First-principles data

Ti(HCl)Cp(NH)Cl adsorbed on N/Ti-terminated TiN(100) by rev-vdW-DF2 (remark: some starts fell apart, so it may be short-lived) => length of the longest Ti-C bond within the adsorbed species 2.46 Å, maximum C-C bond length within the adsorbate 1.43 Å, length of the longest Ti-Cl bond within the adsorbed species 2.55 Å, intramolecular Cl–H bond length of the adsorbed species 1.46 Å, intramolecular Ti–N bond length of the adsorbed species 1.69 Å